Simulation summary

* CdSnAs2 (cadmium tin diarsenide) in P3m1, at 2 GPa: PBE+D3 density of electronic states g(E) within roughly 0.2 eV on either side of the Fermi level 0.201 states/eV per atom, average electron speed at the Fermi level 3.055 10⁵ m/s
* InGa5SbAs5 in P3m1, (0001)-plane biaxial strain: +2%: DFT (PBEsol) energy difference ΔE with respect to the unstrained lattice 7.577 meV/atom, average of the two in-plane principal stresses (tension taken as positive) 2.481 GPa
* Ba2AlTaO6 (barium aluminum tantalate) in Fm-3m: DFT (PBE) average volume per atom 13 Å^3/atom
* PbO in P63/mmc: MACE-MPA-0 (machine-learned potential) heat of formation -1.0 eV atom⁻¹ [lab value: PbO (red tetragonal, P4/nmm): formation enthalpy = -219.1 kJ/mol]
* KI, sheet, on the lattice of TlI: HSE06@PBE ionization energy 6.4 eV
* ordered Ga0.75Al0.25P in P3m1, under uniaxial strain of -2% in the [0001] direction: DFT (PBEsol) CBM effective mass 0.17 m_0
* ordered Hf0.25Zr0.25Ti0.5Si2 in Cm, (001)-plane biaxial strain: +0.5%: DFT (PBE) density of electronic states g(E) within roughly 0.4 eV on either side of the Fermi level 0.286 states/eV per atom, energy difference ΔE with respect to the unstrained lattice 0.708 meV/atom, average of the two in-plane principal stresses (tension taken as positive) 1.530 GPa
* SnTiS2Se2 in P3m1, +1% biaxial strain in the (0001) plane, other dimensions held: rVV10 (remark: without LO-TO splitting) highest optical phonon frequency at Γ 312 1/cm
* Pb2P2O7 (lead(II) pyrophosphate) in P21/c: DFT (PBE) (remark: doubtful) harmonic average of the effective mass of holes over crystal directions 1.439 m_0
* AlBN2 in Pmma, at 4.5 GPa: rev-vdW-DF2 (remark: without LO-TO splitting) highest optical phonon frequency at Γ 1274 1/cm
* ordered Cd0.25Hg0.25Zn0.5S in P3m1, (0001)-plane biaxial strain: +1.2%: Stillinger-Weber (force field) average volume per atom 23 Å^3/atom
* Cd2MgS2Se in Imm2: DFT (PBE) harmonic average of the effective mass of holes over crystal directions 0.403 m_0
* ordered Ba1.5Sr0.5OBr2 in Cm, lattice parameters set to Ba3SrO2I4 values: HSE06@PBE calculated Eg^dir 4.531 eV
* Sc3Ga3WO12 in R3, lattice parameters set to In3Ga3WO12 values: DFT (PBEsol) calculated band gap 3.3 eV
* ψ-Au3In2, (0001)-plane biaxial strain: +2.4%: PET-MAD-S 1.6 (machine-learned potential) average volume per atom 22 Å^3/atom
* CrVBi2 in P-3m1, -0.8% biaxial strain in the (0001) plane: SevenNet-0 (machine-learned potential) (remark: doubtful: it relaxed to a cell whose proportions differ from the given one's by over 8%) energy difference ΔE with respect to the unstrained lattice 0.521 meV/atom, average of the two in-plane principal stresses (tension taken as positive) -0.437 GPa
* CuAu-ordered Ga2SbAs in P-4m2, +1.6% biaxial strain in the (110) plane: DFT (PBE) strain perpendicular to the (110) plane -1.440 %
* InGa2N3 in Imm2: DFT (PBEsol) heat of formation -0.4 eV atom⁻¹
* AgCu3Ni2Sn2 in Pm: SevenNet-l3i5 (machine-learned potential) average volume per atom 15 Å^3/atom
* HfSi4C5 in I-4: GLLB-SC calculated band gap 3.1 eV
* TiSnS4 in P3m1, uniaxial ε_[11-20] = -2.25%, ε⊥ = 0: vdW-DF-C09 (remark: doubtful: the gap is so narrow that the bands may be inverted) harmonic average of the effective mass of holes over crystal directions 0.202 m_0
* ordered ReS1.5Te0.5 in P3m1: MACE-MPA-0 (machine-learned potential) (remark: doubtful: it includes the strain energy of another functional's geometry) heat of formation -0.1 eV atom⁻¹
* rocksalt lanthanum monoarsenide in Fm-3m: DFT (PBEsol) (remark: without LO-TO splitting) highest optical phonon frequency at Γ 130 1/cm
* ZnZrH6 in R-3m: DFT (PBEsol) density 5.100 g/cm³, mean nearest-neighbour (NN) spacing 1.873 Å, unit-cell edge length a 3.337 Å, length of lattice vector c 16.48 Å, average of the 8 shortest interatomic distances from the Zn site 1.955 Å